[transition-state theory on optB88-vdW//r²SCAN+rVV10] bare Pt(111), reaction C2H3O2* → C2H2O + HO* at a full inhibitor layer of acetic acid (bound by AcOH → C2H3O2* + ½ H2; 7.2 per nm²), 1.67 nm² cell (remark: r2SCAN+rVV10 missed its lab check on layers' densities and losses; a higher saddle may lie on the way; the saddle may be that of another motion; with estimated vibrations): log10 of the rate constant of the forward reaction in s⁻¹ (250 °C) = -17.7